With DFT (r2SCAN), we obtain for Ta3P5 [Cmcm] (+1.5% biaxial strain in the (010) plane) a volume of 19.3 Å³ per atom.
With TM, we obtain for In3BN2P2 [P-4m2, tetragonal] (+1.5% biaxial strain in the (001) plane) a volume of 16.9 Å³ per atom.
Calculations on Ir5Tl [Cmmm, orthorhombic] (on the lattice of Pt5Tl) with PET-OMat-S (machine-learned potential) (remark: without LO-TO splitting) yield a highest zone-center phonon frequency of 161 cm⁻¹.
Calculations on ZrTi2CuN [P4/mmm, tetragonal] with HSEsol+SOC (remark: without LO-TO splitting) yield a highest zone-center phonon frequency of 708 cm⁻¹.
Calculations on Mo2CuAl [I4/mmm] with SCAN yield a density of states within about 0.2 eV of the Fermi level of 0.481 states/eV per atom and a mean Fermi velocity of 5.792 10⁵ m/s.
With r²SCAN-L, we obtain for Cr2N [P6_3/mmc, hexagonal] a calculated band gap of 0.00 eV. In experiments on Cr2N (P-31m), the band gap is 0 eV (metallic, no gap).
With HISS, we obtain for Sc2ZnGeN4 [I-4] (+2.4% biaxial strain in the (110) plane) a calculated smallest direct gap of 4.514 eV.
With DFT (PBEsol), we obtain for LaRu2Zn2C [P4/mmm, tetragonal] a volume of 15.4 Å³ per atom.